HISS run on Ag5Cu2Al7 (P-6m2), mercury dopant on an aluminum site (site 4 of 4), with 14.3% mercury (remark: doubtful: differences from other cells or methods may come from unequal k-meshes, smearings or other settings) finished: N(E) within ~0.4 eV of E_F = 0.217 states/eV per atom
MS2 run on Co4AlB (I422) finished: N(E) within ~0.4 eV of E_F = 0.661 states/eV per atom, spin polarization P close to the Fermi level = -58.53 %, largest on-site spin moment = 1.485 μB
BEEF-vdW run on Ag4Cu (P4/mmm), magnesium dopant on a silver site (site 5 of 5), with 6.25% magnesium (remark: doubtful: differences from other cells or methods may come from unequal k-meshes, smearings or other settings) finished: N(E) within ~0.4 eV of E_F = 0.286 states/eV per atom
DFT-r2SCAN run on IrNi5 (P-62m) finished: N(E) within ~0.4 eV of E_F = 1.187 states/eV per atom, spin polarization P close to the Fermi level = -68.53 %, largest on-site spin moment = 0.908 μB
DFT-HSE06 run on MAX-phase Nb2GaC, bromine dopant on a carbon site, 1 out of 8 finished: N(E) within ~0.4 eV of E_F = 0.363 states/eV per atom
DFT-r2SCAN run on Mg3Sc4Cu (P4/mmm) finished: N(E) within ~0.4 eV of E_F = 0.898 states/eV per atom
vdW-DF3-opt2 run on HfTi2AlN (Cmcm) finished: N(E) within ~0.4 eV of E_F = 0.585 states/eV per atom
DFT-PBEsol run on Sr3CaFe4O12 (P4/mmm), neutral missing strontium atom (site 2 of 3), 40 atoms per supercell finished: N(E) within ~0.4 eV of E_F = 0.300 states/eV per atom, spin polarization P close to the Fermi level = -22.61 %, largest on-site spin moment = 2.550 μB